DFT results

Ti2Ta2Zn (space group Fmmm), (100) surface, 6.9 Å film
functional: SCAN+rVV10
E$_{vac}$ − E$_F$: 4.06 eV

monoclinic Rb$_2$Te$_5$ (space group C2/m)
functional: DFT-HSE06
theoretical band-gap energy: 1.02 eV

Sr2InSn (space group P21/m), (100) surface, 18.7 Å film
functional: DFT-PBEsol
surface energy γ: 0.70 J m-2

rhombohedral Al$_3$CrZn$_2$O$_8$ (space group R$\bar{3}$m), Pb replacing Cr (Pb$_{\mathrm{Cr}}$), on 1 of 4 sublattice sites
functional: DFT-HSE06
a: 5.752 Å
c-axis length: 14.50 Å
average distance from the dopant site to its 6 nearest neighbors: 2.240 Å
relative variation of the volume per atom: 2.627 %

Co3Ga2Al2 (space group R-3m), (10-11) surface, 10.2 Å film
functional: DFT-PBEsol
magnetic moment: 0.11 μB/atom

orthorhombic HfO$_2$(100) surface (space group Pbcn), d$_{slab}$ = 9.8 Å
functional: DFT (LDA)
ionization potential (IP): 7.71 eV

Cu2PtC6N8H6 (space group P-3m1), neutral H vacancy, 69-atom cell
functional: PBEsol+SOC
net magnetic moment of the simulation cell (spin only): 0.999 Bohr magnetons
highest spin moment of any atom: 0.395 Bohr magnetons
max. abs. orbital moment on a single atom: 0.027 Bohr magnetons

cubic FeCo$_2$Si (space group Fm$\bar{3}$m), Pt replacing Fe (Pt$_{\mathrm{Fe}}$), Pt doping level: 12.5%
functional: DFT-PBEsol
DOS near E$_F$ (about ±0.4 eV): 0.880 states/eV per atom
spin polarization near E$_F$: -55.02 %
net magnetic moment of the simulation cell (spin only): 37.72 Bohr magnetons
highest spin moment of any atom: 2.833 Bohr magnetons

Ag$_4$Au, (10$\bar{1}$1) surface slab, approx. thickness: 10 Å, orientation: {733} (parent cubic basis), substitution: Cu for outermost Ag
functional: DFT-r2SCAN
E$_{vac}$ − E$_F$: 4.45 eV

tetragonal PtIrSc$_2$(110) surface (space group P4/mmm), d$_{slab}$ = 6.8 Å
functional: DFT-HSE06
remark: doubtful
DOS near E$_F$ (about ±0.2 eV): 0.482 states/eV per atom

WC-type RuB
functional: rVV10
volume: 10.4 A^3/atom

triclinic CuMn$_2$As$_2$O$_8$(001) surface (space group P$\bar{1}$), d$_{slab}$ = 18.5 Å
functional: optB88-vdW
highest spin moment of any atom: 4.487 Bohr magnetons